Calculated properties

compound	space group	system	theory	remark	result
trigonal Co3PdNi2	P3m1	-	EAM (force field)	-	volume per atom 12 Å^3/atom
tetragonal VWCr2	P4/mmm	Bi dopant on a W site (Bi_W), 1 in 8	r2SCAN	-	average DOS within approximately ±0.4 eV of the Fermi level 0.733 states/eV per atom
orthorhombic K3Na2I5 (010) surface	Immm	3.4 Å film	r2SCAN+D3(BJ)-ATM	-	ionization potential (IP) 5.9 eV
cubic Pd2ZnIn	Fm-3m	-	r2SCAN	-	unit-cell edge length a 6.317 angstrom; crystal density 10.36 g/cc; mean nearest-neighbour distance 2.735 angstrom; minimum interatomic distance 2.735 angstrom
rhombohedral Pt4PdS8	R-3m	-	r2SCAN	-	unit-cell edge length a 7.092 angstrom; lattice constant c 17.59 angstrom
triclinic Na4NiTeO6	P-1	neutral Ni vacancy (V_Ni), 48-atom cell	r2SCAN+rVV10	-	M_tot per cell 6 μ_B; largest atomic spin magnetic moment 1.892 μ_B
tetragonal AgGaTe2	I-42d	Rh dopant on an Ag site (Rh_Ag), 1 in 8	revPBE0	doubtful	M_tot per cell 1.999 μ_B; largest atomic spin magnetic moment 1.193 μ_B
monoclinic Sc4CN	P2/m	neutral Sc vacancy (V_Sc) (next to 1 C and 2 N), 24-atom cell	v2-sregTM	-	average DOS within approximately ±0.4 eV of the Fermi level 0.741 states/eV per atom